{"formula": "γ-indium sesquiselenide", "case": "electrons", "xc": "r2SCAN + spin-orbit coupling", "Seebeck coefficient (1e+18 cm⁻³ doping, 900 K) [uV/K]": -411, "Seebeck coefficient (1e+19 cm⁻³ doping, 900 K) [uV/K]": -223, "Seebeck coefficient (1e+20 cm⁻³ doping, 900 K) [uV/K]": -91}
{"formula": "cubic trisodium bismuthide", "case": "electrons", "xc": "HSE06 + spin-orbit coupling", "Seebeck coefficient (1e+18 cm⁻³ doping, 900 K) [uV/K]": -89, "Seebeck coefficient (1e+19 cm⁻³ doping, 900 K) [uV/K]": -114, "Seebeck coefficient (1e+20 cm⁻³ doping, 900 K) [uV/K]": -135}
{"formula": "As4Sr3", "sg": "Fdd2, No. 43", "case": "holes", "xc": "r2SCAN + spin-orbit coupling", "remark": "The undoped crystal's own electrons and holes change the coefficient by 10 μV/K or more up to 10¹⁸ per cm³ at 600 K and up to 10¹⁹ at 900 K, and the second set's often at heavier doping and lower temperature too. Those values, of which some even have their sign reversed, hang on the gap, and on giving electrons and holes the same relaxation time. r2SCAN usually makes a gap too narrow. HSE06 gives these bands a gap of 1.12 eV", "Seebeck coefficient (1e+18 cm⁻³ doping, 900 K) [uV/K]": -160, "Seebeck coefficient (1e+19 cm⁻³ doping, 900 K) [uV/K]": 452, "Seebeck coefficient (1e+20 cm⁻³ doping, 900 K) [uV/K]": 348, "Seebeck coefficient (1e+21 cm⁻³ doping, 900 K) [uV/K]": 160}
{"formula": "BaPtS2", "sg": "Cmcm, No. 63", "case": "electrons", "xc": "r2SCAN + spin-orbit coupling", "remark": "The undoped crystal's own electrons and holes change the coefficient by 10 μV/K or more up to 10¹⁸ per cm³ at 300 K, up to 10²⁰ at 600 K and up to 10²⁰ at 900 K, and the second set's often at heavier doping and lower temperature too. Those values hang on the gap, and on giving electrons and holes the same relaxation time. r2SCAN usually makes a gap too narrow. HSE06 gives these bands a gap of 0.92 eV", "Seebeck coefficient (1e+18 cm⁻³ doping, 900 K) [uV/K]": -34, "Seebeck coefficient (1e+19 cm⁻³ doping, 900 K) [uV/K]": -47, "Seebeck coefficient (1e+20 cm⁻³ doping, 900 K) [uV/K]": -146, "Seebeck coefficient (1e+21 cm⁻³ doping, 900 K) [uV/K]": -140}
{"formula": "Ag2BeSe4Sn", "sg": "I-42m, No. 121", "case": "holes", "xc": "HSE06 + spin-orbit coupling", "Seebeck coefficient (1e+18 cm⁻³ doping, 900 K) [uV/K]": 83, "Seebeck coefficient (1e+19 cm⁻³ doping, 900 K) [uV/K]": 487, "Seebeck coefficient (1e+20 cm⁻³ doping, 900 K) [uV/K]": 316, "Seebeck coefficient (1e+21 cm⁻³ doping, 900 K) [uV/K]": 148}
{"formula": "glaserite tripotassium sodium disulfate", "case": "electrons", "xc": "HSE06 + spin-orbit coupling", "Seebeck coefficient (1e+18 cm⁻³ doping, 900 K) [uV/K]": -550, "Seebeck coefficient (1e+19 cm⁻³ doping, 900 K) [uV/K]": -353, "Seebeck coefficient (1e+20 cm⁻³ doping, 900 K) [uV/K]": -168}
{"formula": "dirubidium carbonate (Rb2CO3)", "sg": "P21/c, No. 14", "case": "electrons", "xc": "r2SCAN + spin-orbit coupling", "Seebeck coefficient (1e+18 cm⁻³ doping, 900 K) [uV/K]": -565, "Seebeck coefficient (1e+19 cm⁻³ doping, 900 K) [uV/K]": -368, "Seebeck coefficient (1e+20 cm⁻³ doping, 900 K) [uV/K]": -182}
{"formula": "InLaTe2", "sg": "Amm2, No. 38", "case": "holes", "xc": "HSE06 + spin-orbit coupling", "Seebeck coefficient (1e+18 cm⁻³ doping, 900 K) [uV/K]": -53, "Seebeck coefficient (1e+19 cm⁻³ doping, 900 K) [uV/K]": 198, "Seebeck coefficient (1e+20 cm⁻³ doping, 900 K) [uV/K]": 189, "Seebeck coefficient (1e+21 cm⁻³ doping, 900 K) [uV/K]": 84}